Calculated properties

Calculations on Mg2CoH7 (Fm-3m) with PBE yield an E_form of -0.09 eV per atom. Calculations on RbFeScF₆ (I4̄m2, tetragonal) with r²SCAN yield a total magnetic moment per atom of 0.44 μ_B/atom. With r²SCAN, we obtain for ThPa2Hf2P5 (P63/mmc) a volumetric mass density of 9.51 g/cm^3, an E_hull (compound itself excluded from the hull) of 57 meV per atom, a cohesive energy of 6.28 eV per atom and a total DOS at the Fermi energy of 0.86 per eV per atom. Calculations on defect chalcopyrite CdAl₂Te₄ with HSE06 yield a calculated bandgap energy of 2.53 eV. With r²SCAN, we obtain for Cu2ZnCl4 (I-4) an average volume per atom of 21.4 Å3/atom. With r²SCAN, we obtain for LiLuPb (P6̄2m, hexagonal) an E_form of -0.57 eV per atom. Calculations on Nb₄H₇ (P4̄3m, cubic) with r²SCAN yield a volumetric mass density of 6.83 g/cm^3, an E_hull (compound itself excluded from the hull) of 3 meV per atom, a cohesive energy of 4.09 eV per atom and a total DOS at the Fermi energy of 0.29 per eV per atom. Calculations on EuAuGe (P-6m2) with r²SCAN yield a maximum atomic magnetic moment μ_max of 6.78 μ_B, a spontaneous magnetization of 0.00 T, a magnitude of the spin polarization at the Fermi level of 0.0 % and an energy change from FM to the most stable non-FM ordering of -5 meV per magnetic atom. With DD-r2SCANH, we obtain for CaSO4 (I41/amd) an excess of the smallest direct bandgap over the fundamental bandgap at the DD-r2SCANH level of 0.00 eV. With r2SCAN+rVV10, we obtain for AgSiBO₄ (R3̄m, rhombohedral) an E_form of -2.23 eV per atom. Calculations on CrRh₂VO₆ (P2₁, monoclinic) with r2SCAN+U yield a maximum atomic magnetic moment μ_max of 2.42 μ_B, a spontaneous magnetization of 0.59 T and an energy change from FM to the most stable non-FM ordering of 6 meV per magnetic atom. With PBE, we obtain for trigonal caesium antimony bromide an E_form of -1.21 eV per atom. Calculations on ZnInGaS₄ (R3m, rhombohedral) with HSE06 yield a calculated bandgap energy of 0.79 eV. With r2SCAN+rVV10, we obtain for cubic inverse perovskite Ba₃SbN a volumetric mass density of 5.53 g/cm^3, an E_hull (compound itself excluded from the hull) of 63 meV per atom and a cohesive energy of 3.92 eV per atom. With r2SCAN+rVV10, we obtain for BaZn(OH)₄ (P4bm, tetragonal) a total magnetic moment per atom of 0.00 μ_B/atom. Calculations on SrPd₂Be₂ (Fddd, orthorhombic) with PBE yield a total magnetic moment per atom of 0.00 μ_B/atom.